At the DFT (LDA) level, ordered Mg0.5Zn0.5S (P3m1, #156) shows a formation energy from the elements of -1.2 eV atom⁻¹.